DFT results

At the Eliashberg theory (on r2SCAN's linear response, with PBEsol's spin-orbit correction) level, Sc3Te2Se (I4/mmm, no. 139) (spin-orbit: if heavy) shows a r2SCAN superconducting transition temperature from isotropic Eliashberg theory including any spin-orbit correction of 3.5 K, an anisotropic Migdal–Eliashberg critical temperature Tc (r²SCAN, SOC-corrected where applicable) of 4.5 K, a dimensionless e-ph coupling constant of 0.75, a logarithmic average phonon frequency ω_log in r2SCAN, including any spin-orbit correction of 10.3 meV, a linear specific heat coefficient γel (r2SCAN, incl. any SOC correction) of 17.16 mJ/(mol K²) and a clean-limit London penetration depth (r2SCAN, with any spin-orbit correction) of 68 nm. According to isotropic Eliashberg theory in r2SCAN, ZnTc16Zr4Sc3 (P3m1, no. 156) (spin-orbit: if heavy) has a r2SCAN superconducting transition temperature from isotropic Eliashberg theory including any spin-orbit correction of 17.2 K. At the isotropic Eliashberg theory in r2SCAN level, Rh4YCa (F-43m, no. 216) (spin-orbit: if heavy) shows a r2SCAN superconducting transition temperature from isotropic Eliashberg theory including any spin-orbit correction of 0.4 K. According to isotropic Eliashberg theory in r2SCAN, CrRbN2 (Fd-3m, no. 227) (spin-orbit: if heavy) has a r2SCAN superconducting transition temperature from isotropic Eliashberg theory including any spin-orbit correction of 2.8 K. According to isotropic Eliashberg theory in r2SCAN, Cu6RhMg4P6 (Im-3m, no. 229) (spin-orbit: if heavy) has a r2SCAN superconducting transition temperature from isotropic Eliashberg theory including any spin-orbit correction of 0.5 K. At the isotropic Eliashberg theory in r2SCAN level, La5Pd4S (Immm) (spin-orbit: if heavy) shows a r2SCAN superconducting transition temperature from isotropic Eliashberg theory including any spin-orbit correction of 1.4 K. At the isotropic Eliashberg theory in r2SCAN level, Zr6ScN8 (Fm-3m, no. 225) shows a r2SCAN superconducting transition temperature from isotropic Eliashberg theory including any spin-orbit correction of 1.9 K. At the isotropic Eliashberg theory in r2SCAN level, Be3AgCu5Co (P4mm, no. 99) (spin-orbit: if heavy) shows a r2SCAN superconducting transition temperature from isotropic Eliashberg theory including any spin-orbit correction of 0.0 K. According to Eliashberg theory (on r2SCAN's linear response, with PBEsol's spin-orbit correction), TiZr2HfN4 (P4/mmm, no. 123) (spin-orbit: if heavy) has a r2SCAN superconducting transition temperature from isotropic Eliashberg theory including any spin-orbit correction of 17.3 K, an anisotropic Migdal–Eliashberg critical temperature Tc (r²SCAN, SOC-corrected where applicable) of 18.0 K, a dimensionless e-ph coupling constant of 1.11, an ω_log of 21.9 meV, a linear specific heat coefficient γel (r2SCAN, incl. any SOC correction) of 14.71 mJ/(mol K²) and a clean-limit London penetration depth (r2SCAN, with any spin-orbit correction) of 37 nm. At the isotropic Eliashberg theory in r2SCAN level, AlRh4Sc3 (P4/mmm, no. 123) (spin-orbit: if heavy) shows a r2SCAN superconducting transition temperature from isotropic Eliashberg theory including any spin-orbit correction of 0.0 K. According to isotropic Eliashberg theory in r2SCAN, Nb3Ti (Immm, no. 71) (spin-orbit: if heavy) has a r2SCAN superconducting transition temperature from isotropic Eliashberg theory including any spin-orbit correction of 18.9 K. At the isotropic Eliashberg theory in r2SCAN level, AlNb3Mg2B12 (P6/mmm, no. 191) (spin-orbit: if heavy) shows a r2SCAN superconducting transition temperature from isotropic Eliashberg theory including any spin-orbit correction of 1.7 K. According to isotropic Eliashberg theory in r2SCAN, NbMgB4 (Pmma, no. 51) has a r2SCAN superconducting transition temperature from isotropic Eliashberg theory including any spin-orbit correction of 0.0 K. According to Eliashberg theory (on r2SCAN's linear response, with PBEsol's spin-orbit correction), ThInY2N2 (P63/mmc, no. 194) (spin-orbit: if heavy) has a r2SCAN superconducting transition temperature from isotropic Eliashberg theory including any spin-orbit correction of 0.0 K, an anisotropic Migdal–Eliashberg critical temperature Tc (r²SCAN, SOC-corrected where applicable) of 0.2 K, a λep (r2SCAN, with any SOC correction) of 0.36, a logarithmic average phonon frequency ω_log in r2SCAN, including any spin-orbit correction of 14.6 meV, a linear specific heat coefficient γel (r2SCAN, incl. any SOC correction) of 4.97 mJ/(mol K²) and a r2SCAN λ⟨ω²⟩ with spin-orbit correction where applied of 212 meV². According to isotropic Eliashberg theory in r2SCAN, Be5Ni3 (Im-3m, no. 229) (spin-orbit: if heavy) has a r2SCAN superconducting transition temperature from isotropic Eliashberg theory including any spin-orbit correction of 0.0 K. At the isotropic Eliashberg theory in r2SCAN level, LiC5 (C2/m, no. 12) (spin-orbit: if heavy) shows a r2SCAN superconducting transition temperature from isotropic Eliashberg theory including any spin-orbit correction of 1.2 K. At the isotropic Eliashberg theory in r2SCAN level, LiTiAlB6 (P6mm) (spin-orbit: if heavy) shows a r2SCAN superconducting transition temperature from isotropic Eliashberg theory including any spin-orbit correction of 2.4 K. According to Eliashberg theory (on r2SCAN's linear response, with PBEsol's spin-orbit correction), ScLuGe2 (Pmmn, no. 59) (spin-orbit: if heavy) has a r2SCAN superconducting transition temperature from isotropic Eliashberg theory including any spin-orbit correction of 0.0 K, an anisotropic Migdal–Eliashberg critical temperature Tc (r²SCAN, SOC-corrected where applicable) of 0.0 K, a λep (r2SCAN, with any SOC correction) of 0.30, a logarithmic average phonon frequency ω_log in r2SCAN, including any spin-orbit correction of 16.8 meV, a linear specific heat coefficient γel (r2SCAN, incl. any SOC correction) of 5.25 mJ/(mol K²) and a λep⟨(ħω)²⟩ of 115 meV². At the Eliashberg theory (on r2SCAN's linear response, with PBEsol's spin-orbit correction) level, InHgNi2 (Fm-3m, no. 225) (spin-orbit: if heavy) shows a r2SCAN superconducting transition temperature from isotropic Eliashberg theory including any spin-orbit correction of 0.0 K, an anisotropic Migdal–Eliashberg critical temperature Tc (r²SCAN, SOC-corrected where applicable) of 0.2 K, a λep (r2SCAN, with any SOC correction) of 0.37, a logarithmic average phonon frequency ω_log in r2SCAN, including any spin-orbit correction of 8.3 meV, a linear specific heat coefficient γel (r2SCAN, incl. any SOC correction) of 6.67 mJ/(mol K²) and a r2SCAN λ⟨ω²⟩ with spin-orbit correction where applied of 51 meV². According to isotropic Eliashberg theory in r2SCAN, Zr2Sc (P6/mmm, no. 191) (spin-orbit: if heavy) has a r2SCAN superconducting transition temperature from isotropic Eliashberg theory including any spin-orbit correction of 7.3 K. At the isotropic Eliashberg theory in r2SCAN level, In2NbTi2Ca (P4/mmm, no. 123) (spin-orbit: if heavy) shows a r2SCAN superconducting transition temperature from isotropic Eliashberg theory including any spin-orbit correction of 1.6 K. At the isotropic Eliashberg theory in r2SCAN level, VTi2C3 (P63/mmc, no. 194) (spin-orbit: if heavy) shows a r2SCAN superconducting transition temperature from isotropic Eliashberg theory including any spin-orbit correction of 32.0 K. At the Eliashberg theory (on r2SCAN's linear response, with PBEsol's spin-orbit correction) level, HfTe (P4/nmm) (spin-orbit: if heavy) shows a r2SCAN superconducting transition temperature from isotropic Eliashberg theory including any spin-orbit correction of 0.4 K, an anisotropic Migdal–Eliashberg critical temperature Tc (r²SCAN, SOC-corrected where applicable) of 0.7 K, a λep (r2SCAN, with any SOC correction) of 0.46, a logarithmic average phonon frequency ω_log in r2SCAN, including any spin-orbit correction of 9.7 meV, a linear specific heat coefficient γel (r2SCAN, incl. any SOC correction) of 3.77 mJ/(mol K²) and a clean-limit London penetration depth (r2SCAN, with any spin-orbit correction) of 119 nm. At the Eliashberg theory (on r2SCAN's linear response, with PBEsol's spin-orbit correction) level, Ta7Ti (R-3m, no. 166) (spin-orbit: if heavy) shows a r2SCAN superconducting transition temperature from isotropic Eliashberg theory including any spin-orbit correction of 11.7 K, an anisotropic Migdal–Eliashberg critical temperature Tc (r²SCAN, SOC-corrected where applicable) of 11.9 K, a λep (r2SCAN, with any SOC correction) of 1.23, a logarithmic average phonon frequency ω_log in r2SCAN, including any spin-orbit correction of 12.0 meV, a linear specific heat coefficient γel (r2SCAN, incl. any SOC correction) of 58.81 mJ/(mol K²) and a clean-limit London penetration depth (r2SCAN, with any spin-orbit correction) of 45 nm.